DFT results

Calculations on ZrWSi4 (F222) with PBE yield an enthalpy of formation of -0.38 eV/atom.